Simulation summary

When H_i–V_O in hexagonal La2O3 (charge -3, spin 1, on the O site with 4 La at a mean 2.39 Å, about C3v symmetry, nucleus: La with 7 O at 2.36 to 2.87 Å and 1 H at 2.38 Å, 3.76 Å from the atom with the most spin) is calculated with DD-PBE0 on HSE06 geometries (remark: hardly checked against measurements for such a metal; not fully relaxed; the orbital term is left out, and may be large; the isotropic part lacks core polarization), the ¹³⁹La isotropic hyperfine coupling constant is -7.99 MHz and the anisotropic ¹³⁹La hyperfine coupling constant b (A∥ = a + 2b) is -0.35 MHz.
When SiHCl3 adsorbed on Si-terminated tetragonal WSi2(112) precovered with 4.8 CH3 per nm² (1.24 nm² cell) is calculated with optB88-vdW//rev-vdW-DF2 (remark: the same calculation in rev-vdW-DF2 missed its lab check on clean surfaces), the adsorbate binding energy (negative = attractive) is -0.39 eV and the ΔΔE_ads vs. clean surface (positive = weaker binding) is 0.12 eV.
We ran binary-encounter-Bethe (BEB) theory on Hartree-Fock orbitals with an ωB97M-V threshold on gaseous GeH(OH)2 (name: hydridodihydroxogermanium) (remark: this method missed its lab check) and found that its maximum total ionisation cross section by electron impact is 6.89 Å².
When the ligand transfer F* + GaCl3 → Cl* + GaFCl2, which hands Cl to a top Zn atom (originally bonded to 5 F) on ZnF2(110) (1.65 nm² cell) is calculated with r2SCAN+rVV10 (remark: not checked against measurements), the adsorption energy before reaction (negative if bound) is -2.16 eV and the energy of reaction between the separated reactants and the separated products is 0.10 eV.
We ran DD-PBE0 on HSE06 geometries on a vanadium substitutional on In in bixbyite In2O3 [Ia-3] (charge 0, spin 1, on the In site with 6 O at a mean 2.19 Å, about C2 symmetry) and found that its net spin magnetization summed over all In sites is 0.03 electrons, its net spin magnetization summed over all O sites is 0.08 electrons and its net spin magnetization summed over all V sites is 1.89 electrons.
We ran PBEsol on r2SCAN geometries on the Bi_N defect in WN [Pm-3m] (rich limits set by the pure elements or spontaneous vacancies, ignoring other compounds) (remark: not checked against measurements) and found that its heat of solution of bulk bismuth at the W-rich limit is 8.24 eV and its heat of solution of bulk bismuth at the N-rich limit is 9.33 eV.
When HfSiO4/Si(001) interface with a nearby oxygen vacancy (4.0 Å into the amorphous HfSiO4 from interface 1, the upper (001) face of Si against HfSiO4, at a site bonded to 2 Hf + 1 Si) is calculated with HSE06 (remark: one site in one model; includes a wider rearrangement of the stack; a nearby site is lower; a lower state of another sort isn't counted; the defect moves or rebonds away from this site; not converged with the cell's size; a lower structure may be missing; this method missed its lab check), the ε(+2/+1) − E_VBM, Si is 0.60 eV, the thermodynamic transition level (+2/+1), energy below the conduction band minimum of Si is 0.52 eV, the (+2/+1) charge transition level above the VBM of amorphous HfSiO4 is 3.46 eV and the separation between the amorphous HfSiO4 conduction-band edge and the +2/+1 trap level, EC − Et is 2.44 eV.
When the etch step (*O)3SiF + HF(g) → (*O)2SiF2 + *OH (HF breaking the Si-O back bond, with a neighbouring group of the surface as the proton's relay) on a-SiO2 slab carrying 1.4 free OH per nm² of surface (at the Si that starts bonded to F at 1.58, O at 1.63, O at 1.63 and O at 1.65 Å, whose 1.63 Å bond breaks, 1.45 nm² cell) is calculated with transition-state theory on HSE06-D3(BJ)//r2SCAN+rVV10 with a ωB97M-V cluster correction (remark: r2SCAN+rVV10 missed its lab check on barriers; one patch of a glass that a learned potential made; one site of one small amorphous model; other bonds change too; the surface is metastable, as it has a lower form), the log10 of the rate constant in s⁻¹ for reaction from the adsorbed state at 25 °C is -15.9, the log10 of the rate constant in s⁻¹ for reaction from the adsorbed state at 250 °C is -3.3 and the log10 of the rate constant in s⁻¹ for reaction from the adsorbed state at 600 °C is 3.3.